Calculated properties

Calculations on tetragonal Ti2In3 [P4/m, #83] with DFT-r2SCAN yield a C33 of 147.4 GPa, a C44 of 70.04 GPa, an isotropic Poisson ratio (VRH) of 0.262, an aggregate compressional wave velocity V_P of 4.780 km/s, a polycrystalline transverse sound velocity of 2.716 km/s and a Debye temperature (elastic) of 332.6 K. Calculations on Lu4Co2NiZn [R-3m] (on the lattice of Sc4Co2NiZn) with DFT-PBEsol yield a C33 of 256.1 GPa, a C44 of 57.30 GPa, an isotropic Poisson ratio (VRH) of 0.338, an aggregate compressional wave velocity V_P of 4.404 km/s, a polycrystalline transverse sound velocity of 2.180 km/s and a Debye temperature (elastic) of 292.2 K. Calculations on hexagonal In2CN2O2 [P63/mmc, #194] with GAM yield a C33 of 160.6 GPa, a C44 of 15.26 GPa, an isotropic Poisson ratio (VRH) of 0.454, an aggregate compressional wave velocity V_P of 4.923 km/s, a polycrystalline transverse sound velocity of 1.431 km/s and a Debye temperature (elastic) of 205.5 K. Calculations on Ti4InP3 [P63/mmc] with DFT-PBEsol yield a C33 of 190.0 GPa, a C44 of 102.5 GPa, an isotropic Poisson ratio (VRH) of 0.254, an aggregate compressional wave velocity V_P of 6.559 km/s, a polycrystalline transverse sound velocity of 3.768 km/s and a Debye temperature (elastic) of 490.9 K. With DFT-r2SCAN, we obtain for RbBaAs [P-62m] (on the lattice of KBaAs) a C33 of 54.97 GPa, a C44 of 11.61 GPa, an isotropic Poisson ratio (VRH) of 0.350, an aggregate compressional wave velocity V_P of 3.159 km/s, a polycrystalline transverse sound velocity of 1.516 km/s and a Debye temperature (elastic) of 155.2 K. With DFT-r2SCAN, we obtain for tetragonal FeRh2Al4 [I4/mmm, #139] a C33 of 287.9 GPa, a C44 of 112.1 GPa, an isotropic Poisson ratio (VRH) of 0.257, an aggregate compressional wave velocity V_P of 7.042 km/s, a polycrystalline transverse sound velocity of 4.030 km/s and a Debye temperature (elastic) of 551.8 K. Calculations on LuNb2Al4 [I4/mmm] with DFT-r2SCAN yield a C33 of 215.8 GPa, a C44 of 84.91 GPa, an isotropic Poisson ratio (VRH) of 0.223, an aggregate compressional wave velocity V_P of 6.175 km/s, a polycrystalline transverse sound velocity of 3.689 km/s and a Debye temperature (elastic) of 462.6 K. With DFT-HSE06, we obtain for trigonal La3In2Ga [P-3m1, #164] a C33 of 113.9 GPa, a C44 of 25.23 GPa, an isotropic Poisson ratio (VRH) of 0.274, an aggregate compressional wave velocity V_P of 3.666 km/s, a polycrystalline transverse sound velocity of 2.044 km/s and a Debye temperature (elastic) of 219.1 K. With DFT-r2SCAN, we obtain for tetragonal TaW4 [I4/m, #87] a C33 of 505.8 GPa, a C44 of 125.9 GPa, an isotropic Poisson ratio (VRH) of 0.299, an aggregate compressional wave velocity V_P of 5.051 km/s, a polycrystalline transverse sound velocity of 2.706 km/s and a Debye temperature (elastic) of 355.3 K. Experimentally, Ta0.20W0.80 (alloy, A2 (bcc), Im-3m) has a Debye temperature of 354 K (calorimetric, low-temperature limit). With DFT-r2SCAN, we obtain for trigonal Gd2Pd6In [P-3m1, #164] a C33 of 138.8 GPa, a C44 of 11.75 GPa, a largest local spin magnetic moment μ_spin of 7.092 Bohr magnetons, an isotropic Poisson ratio (VRH) of 0.405, an aggregate compressional wave velocity V_P of 3.788 km/s and a polycrystalline transverse sound velocity of 1.516 km/s. With DFT-r2SCAN, we obtain for tetragonal Ca4AsSe2Cl [I4/mmm, #139] a C33 of 80.01 GPa, a C44 of 26.04 GPa, an isotropic Poisson ratio (VRH) of 0.218, an aggregate compressional wave velocity V_P of 5.099 km/s, a polycrystalline transverse sound velocity of 3.060 km/s and a Debye temperature (elastic) of 339.6 K. With DFT-PBEsol, we obtain for tetragonal Nb4Ru2NiAl9 [P4mm, #99] a C33 of 199.9 GPa, a C44 of 92.24 GPa, an isotropic Poisson ratio (VRH) of 0.317, an aggregate compressional wave velocity V_P of 6.335 km/s, a polycrystalline transverse sound velocity of 3.276 km/s and a Debye temperature (elastic) of 442.4 K. Calculations on hexagonal ReCo3 [P63/mmc, #194] with DFT-PBEsol yield a C33 of 520.9 GPa, a C44 of 122.4 GPa, a largest local spin magnetic moment μ_spin of 0.180 Bohr magnetons, an isotropic Poisson ratio (VRH) of 0.294, an aggregate compressional wave velocity V_P of 6.118 km/s and a polycrystalline transverse sound velocity of 3.302 km/s. Calculations on hexagonal Zr2SiC [P63/mmc, #194] with DFT-PBEsol yield a C33 of 287.0 GPa, a C44 of 123.4 GPa, an isotropic Poisson ratio (VRH) of 0.239, an aggregate compressional wave velocity V_P of 7.149 km/s, a polycrystalline transverse sound velocity of 4.184 km/s and a Debye temperature (elastic) of 550.5 K. Calculations on Al6N4PAs [P3m1] (on the lattice of Ga6N4PAs) with DFT-r2SCAN yield a C33 of 214.0 GPa, a C44 of 63.27 GPa, an isotropic Poisson ratio (VRH) of 0.233, an aggregate compressional wave velocity V_P of 7.977 km/s, a polycrystalline transverse sound velocity of 4.709 km/s and a Debye temperature (elastic) of 638.4 K. With DFT-PBEsol, we obtain for tetragonal Ru2PtNiAl4 [P4mm, #99] a C33 of 350.4 GPa, a C44 of 107.2 GPa, an isotropic Poisson ratio (VRH) of 0.290, an aggregate compressional wave velocity V_P of 6.097 km/s, a polycrystalline transverse sound velocity of 3.318 km/s and a Debye temperature (elastic) of 467.4 K. Calculations on tetragonal Ru2PtNiN [P4/mmm, #123] (at 10 GPa) with DFT-HSE06 yield a C33 of 466.5 GPa, a C44 of 107.0 GPa, an isotropic Poisson ratio (VRH) of 0.338, an aggregate compressional wave velocity V_P of 6.140 km/s, a polycrystalline transverse sound velocity of 3.036 km/s and a Debye temperature (elastic) of 448.6 K. Calculations on rhombohedral RbLaS2 [R-3m, #166] with DFT-HSE06 yield a C33 of 62.55 GPa, a C44 of 20.50 GPa, an isotropic Poisson ratio (VRH) of 0.254, an aggregate compressional wave velocity V_P of 4.266 km/s, a polycrystalline transverse sound velocity of 2.451 km/s and a Debye temperature (elastic) of 258.7 K. Calculations on tetragonal CsLi2I3 [P-4m2, #115] with DFT-HSE06 yield a C33 of 19.36 GPa, a C44 of 7.79 GPa, an isotropic Poisson ratio (VRH) of 0.292, an aggregate compressional wave velocity V_P of 2.410 km/s, a polycrystalline transverse sound velocity of 1.306 km/s and a Debye temperature (elastic) of 128.7 K. Calculations on tetragonal Ta3Co2Cu [P4/mmm, #123] with DFT-PBEsol yield a C33 of 302.1 GPa, a C44 of 106.0 GPa, an isotropic Poisson ratio (VRH) of 0.371, an aggregate compressional wave velocity V_P of 4.631 km/s, a polycrystalline transverse sound velocity of 2.100 km/s and a Debye temperature (elastic) of 292.8 K. Calculations on trigonal Ti2Ni4ZnAl [P-3m1, #164] (on the lattice of Hf2Ni4ZnAl) with DFT-r2SCAN yield a C33 of 169.8 GPa, a C44 of 30.60 GPa, an isotropic Poisson ratio (VRH) of 0.347, an aggregate compressional wave velocity V_P of 5.178 km/s, a polycrystalline transverse sound velocity of 2.508 km/s and a Debye temperature (elastic) of 347.2 K. With DFT-PBEsol, we obtain for Mg2LuTaO6 [R3] a C33 of 240.7 GPa, a C44 of 84.34 GPa, an isotropic Poisson ratio (VRH) of 0.275, an aggregate compressional wave velocity V_P of 6.040 km/s, a polycrystalline transverse sound velocity of 3.366 km/s and a Debye temperature (elastic) of 495.6 K. Calculations on Pd2AuNiSn4 [P-3m1] with DFT-r2SCAN yield a C33 of 147.2 GPa, a C44 of 60.19 GPa, an isotropic Poisson ratio (VRH) of 0.370, an aggregate compressional wave velocity V_P of 3.952 km/s, a polycrystalline transverse sound velocity of 1.796 km/s and a Debye temperature (elastic) of 222.3 K. With DFT-PBEsol, we obtain for tetragonal MnCo2Ni9 [P4/mmm, #123] (at 4 GPa) a C33 of 334.1 GPa, a C44 of 158.6 GPa, a largest local spin magnetic moment μ_spin of 3.126 Bohr magnetons, an isotropic Poisson ratio (VRH) of 0.295, an aggregate compressional wave velocity V_P of 6.480 km/s and a polycrystalline transverse sound velocity of 3.496 km/s.